DFT results

1. Nb5Cr (Cmmm), at 20 GPa: DFT-r2SCAN a-axis lattice constant 4.533 Å, b-axis length 13.02 Å, cell parameter along the c axis 3.141 Å, calculated density 9.253 g/cc, average nearest-neighbor distance ⟨dNN⟩ 2.624 Å, shortest Cr–neighbor distance in the first coordination shell 2.584 Å
2. cubic BaFrF3 (Pm-3m, cubic): DFT-r2SCAN a-axis lattice constant 5.073 Å, calculated density 5.307 g/cc, average nearest-neighbor distance ⟨dNN⟩ 2.747 Å, average nearest-neighbor distance around Ba (CN = 6) 2.537 Å